DFT results

Co₅Mo [Cmmm], +3% isotropic strain within the (100) plane by BEEF-vdW => total magnetic moment per atom 0.90 μ_B/atom
MnCoPd2Ni2 [P2/m] by DFT-HSE06 => total magnetic moment per atom 1.52 μ_B/atom
Bi₂FeO₆Ru [P4/mmm], pressurized to 20 GPa by DFT-r2SCAN => total magnetic moment per atom 0.60 μ_B/atom
CdFe₆Si [R-3m] by DFT (LDA) => total magnetic moment per atom 1.58 μ_B/atom
Ba₂CuO₆W [I4/mmm] by DFT-HSE06 => total magnetic moment per atom 0.10 μ_B/atom
vanadium(IV) oxide(R), shear strain of +2.4% between the [110] and [001] directions by DFT-r2SCAN => total magnetic moment per atom 0.33 μ_B/atom
TiNb2Mn3 [P4/mmm] by DFT-r2SCAN => total magnetic moment per atom 0.08 μ_B/atom
CoOF [P41212], on the lattice of TiOF by DFT-HSE06 => total magnetic moment per atom 1.33 μ_B/atom
Al₂Co₅Ti₃ [P4/mmm] by rMS-RPBEl => total magnetic moment per atom 0.32 μ_B/atom
Al₃MnNi₂Y₃ [P-62m], parallel magnetic moments by DFT (LDA) => total magnetic moment per atom 0.23 μ_B/atom
CoPdSi₂Sr₂ [P-4m2] by MS-PBEl => total magnetic moment per atom 0.15 μ_B/atom
TaMnIrNi [Pmmm] by DFT-r2SCAN => total magnetic moment per atom 0.70 μ_B/atom